formula  space group  theory  result
α-KNO3  Pnma  r2SCAN  elastic constant (C11) 22.7 GPa; elastic constant (C12) 11.2 GPa; elastic constant (C13) 12.4 GPa; elastic constant (C22) 44.4 GPa; elastic constant (C23) 18.9 GPa; elastic constant (C33) 36.6 GPa
Na2CoSi4O10  P-1  r2SCAN+U  distance to the next valence band of its spin 0.04 eV; distance to the valence top of the other spin 0.28 eV